First-principles data

wurtzite GaN [P63mc], Cd on Ga's site next to Ge on Ga's site, charge 0, atom: Cd with 4 N at 2.17 to 2.22 Å, part of the defect by HSE06 ΔSCF on r2SCAN geometries (remark: such values missed their lab check, which had only other elements) => Cd 3d binding energy minus that of cadmium substituting for gallium in charge state -1 0.48 eV